Simulation summary

- β-phase Si3N4(0001) at coverages of 6.0 NH2 nm⁻² and 6.0 NH nm⁻², reaction N-SiBr3* + NH3 → N-SiBr2(NH2)* + HBr (co-reactant's ligand exchange; following N-H* + SiBr4 → N-SiBr3* + HBr; the grafted Si is bonded to one NH of the surface), 1.50 nm² cell: transition-state theory on r2SCAN+rVV10 (remark: this method missed its lab check on barriers; the products lie above the transition state) log10 of the first-order rate constant in s⁻¹ for barrier crossing from the adsorbed state at 300 °C 9.0, log10 of the first-order rate constant in s⁻¹ for barrier crossing from the adsorbed state at 400 °C 9.8
- SH/H-terminated Ge(100)-(2×1), one SH and one H per dimer, with the SH groups all on one side of the row, etch step (*Ge)2(*GeH)Ge(SH) + H2O(g) + H2O(g) → (*Ge)(*GeH)Ge(OH)(SH) + *GeH + H2O(g) (H2O breaking the Ge-Ge back bond, with a second H2O as the proton's relay), at a site where one Ge atom starts bonded to S at 2.26, Ge at 2.45, Ge at 2.46, Ge at 2.50 Å, 1.28 nm² cell: transition-state theory on rev-vdW-DF2//r2SCAN+rVV10 (remark: r2SCAN+rVV10 missed its lab check on barriers) log10 of the first-order rate constant in s⁻¹ for reaction of the adsorbed reactant at 25 °C -18.4, log10 of the first-order rate constant in s⁻¹ for reaction of the adsorbed reactant at 250 °C -5.6, log10 of the first-order rate constant in s⁻¹ for reaction of the adsorbed reactant at 600 °C 1.1
- OH-terminated α-cristobalite SiO2(101) with 4.9 OH nm⁻² as single silanols, reaction O-H* + Ti(OtBu)4 → O-Ti(OtBu)3* + tBuOH (first ligand exchange), 1.63 nm² cell: transition-state theory on r2SCAN+rVV10 (remark: this method missed its lab check on barriers) log10 of the first-order rate constant in s⁻¹ for barrier crossing from the adsorbed state at 100 °C 7.7, log10 of the first-order rate constant in s⁻¹ for barrier crossing from the adsorbed state at 200 °C 8.8, log10 of the first-order rate constant in s⁻¹ for barrier crossing from the adsorbed state at 300 °C 9.5, log10 of the first-order rate constant in s⁻¹ for barrier crossing from the adsorbed state at 400 °C 10.0